Simulation summary

Crystal & Space group & Functional & Result \\
\hline
K2Cd2F2Br3Cl & Pm, No. 6 & SevenNet-0+D3(BJ) (machine-learned potential) & shear modulus (Hill average) 4.19 GPa; Young's modulus (Hill average) 11.62 GPa; highest zone-centre vibration of the computed cell 347.1 cm⁻¹; Poisson's ratio (Hill average) 0.386; longitudinal speed of sound in a polycrystal 2.480 km/s; transverse speed of sound in a polycrystal 1.070 km/s \\
HfMn4P2 & P42/mnm, No. 136 & PET-OMat-S (machine-learned potential) & shear modulus (Hill average) 104.2 GPa; Young's modulus (Hill average) 264.4 GPa; elastic constant C11 280.1 GPa; elastic constant C12 149.4 GPa; elastic constant C13 127.1 GPa; elastic constant C33 349.1 GPa \\
Cs2LiMnH6 & P-3m1 & PBEsol & shear modulus (Hill average) 10.57 GPa; Young's modulus (Hill average) 26.51 GPa; elastic constant C11 35.28 GPa; elastic constant C12 13.88 GPa \\
Ag4TeSe5 & I4/m & PET-OMat-S (machine-learned potential) & shear modulus (Hill average) 19.81 GPa; Young's modulus (Hill average) 53.46 GPa; elastic constant C11 82.72 GPa; elastic constant C12 41.89 GPa; elastic constant C13 41.76 GPa; elastic constant C33 125.3 GPa \\
Y2Sb & I4/mmm, No. 139 & SevenNet-0 (machine-learned potential) & shear modulus (Hill average) 20.81 GPa; Young's modulus (Hill average) 55.98 GPa; elastic constant C11 76.90 GPa; elastic constant C12 50.51 GPa; elastic constant C13 47.65 GPa; elastic constant C33 100.3 GPa \\
V2RhPd2 & I4/mmm, No. 139 & PET-OMat-S (machine-learned potential) & shear modulus (Hill average) 82.10 GPa; Young's modulus (Hill average) 215.0 GPa; elastic constant C11 348.6 GPa; elastic constant C12 86.08 GPa; elastic constant C13 135.6 GPa; elastic constant C33 282.5 GPa \\
Ag3AuHg4S4 & P-1, No. 2 & r2SCAN & shear modulus (Hill average) 6.01 GPa; Young's modulus (Hill average) 16.83 GPa; Poisson's ratio (Hill average) 0.400; longitudinal speed of sound in a polycrystal 2.092 km/s; transverse speed of sound in a polycrystal 0.853 km/s; elastic Debye temperature 99.22 K \\
Ge3Sn3Si2 & Cm & SevenNet-l3i5 (machine-learned potential) & shear modulus (Hill average) 21.64 GPa; Young's modulus (Hill average) 57.87 GPa; highest zone-centre vibration of the computed cell 411.9 cm⁻¹; energy of mixing from Ge3Si5 and Ge3Sn5 in the I-42m structure 26.81 meV/atom; Poisson's ratio (Hill average) 0.337; Vickers hardness (empirical estimate) 3.268 GPa \\
ordered In0.25Ga0.5Al0.25P0.5As0.5 & Fmm2, No. 42 & SevenNet-0 (machine-learned potential) & shear modulus (Hill average) 29.32 GPa; Young's modulus (Hill average) 76.75 GPa; energy of mixing from Ga3AlP2As2 and In3AlP2As2 in the Fmm2 structure 5.813 meV/atom; Poisson's ratio (Hill average) 0.309; Vickers hardness (empirical estimate) 4.427 GPa; longitudinal speed of sound in a polycrystal 4.921 km/s \\
ordered ZnIn2Se0.5S3.5 & Pm, No. 6 & MACE-MPA-0+D3(BJ) (machine-learned potential) & shear modulus (Hill average) 16.29 GPa; Young's modulus (Hill average) 44.04 GPa; highest zone-centre vibration of the computed cell 377.0 cm⁻¹; energy of mixing from ZnIn2S4 and ZnIn2Se4 in the R3m structure 2.366 meV/atom; Poisson's ratio (Hill average) 0.352 \\
Ca2CuAu & Cmmm, No. 65 & SevenNet-0 (machine-learned potential) & shear modulus (Hill average) 18.47 GPa; Young's modulus (Hill average) 48.74 GPa; elastic constant C11 66.73 GPa; elastic constant C12 33.26 GPa; elastic constant C13 34.88 GPa; elastic constant C33 64.70 GPa \\
ordered Zr0.5Ti0.5I2 & Cm, No. 8 & MACE-MPA-0+D3(BJ) (machine-learned potential) & shear modulus (Hill average) 12.07 GPa; Young's modulus (Hill average) 30.60 GPa; Poisson's ratio (Hill average) 0.268 \\